DFT results

At the DFT-r2SCAN level, a (010)-oriented surface of Ag$_5$BiTe$_6$ (C2/m) (12.4-Å-thick slab) shows a density of states within about 0.2 eV of the Fermi level of 0.603 states/eV per atom.
At the DFT-HSE06 level, an Al$_{\mathrm{Y}}^{×}$ center in YScPt$_4$Al$_2$ (P-6m2) (periodic cell with 32 atoms) shows a density of states within about 0.4 eV of the Fermi level of 0.374 states/eV per atom.
According to vdW-DF-C09, a (010)-oriented surface of CaBi$_2$O$_4$ (C2/m) (8.8-Å-thick slab) has a surface energy of 1.13 J/m2.
At the PBEsol+DMFT level, a Ni$_{\mathrm{Si}}$ center in Cu$_2$ZnSiSe$_4$ (Pmn2$_1$) (sublattice concentration 1/4) shows a largest lasting moment of a d shell in the paramagnet of 0.395 μB and a largest instantaneous moment of a d shell of 1.018 μB.
According to r²SCAN+rVV10, a (110)-oriented surface of NiCu$_3$ (P4/mmm) (5.3-Å-thick slab) has a surface energy of 2.30 J/m2.
According to r²SCAN+SOC, a (11-20)-oriented surface of MoRu$_7$ (P-6m2) (5.4-Å-thick slab) has a work function of 4.45 eV.
At the DFT (LDA) level, a Sr$_{\mathrm{Ba}}$ center in BaTeS$_3$ (Pnma) (sublattice concentration 1/8) (remark: doubtful: it includes the strain energy of another functional's geometry) shows a substitution energy of 0.42 eV.
At the vdW-DF2 level, Tl substituting for In (4-fold site) in Ba2In2O5 (Ima2) (1 in 8) (remark: doubtful: it includes the strain energy of another functional's geometry) shows a substitution energy of 2.15 eV.